Computed values

1. GaCrRuO6 in P42nm: r²SCAN+U elastic constant (C11) 296 GPa, elastic constant (C12) 223 GPa, elastic constant (C13) 165 GPa, elastic constant (C33) 461 GPa, elastic constant (C44) 120 GPa, elastic constant (C66) 214 GPa
2. MgMoF6 in R-3: HSE calculated least direct gap 2.37 eV
3. GaZn₃Hf₄ in Pmmm: r²SCAN volume 17.8 Å³ per atom
4. Ir₆MnSc₅ in Immm: r²SCAN site moments (Mn) 4.06 μB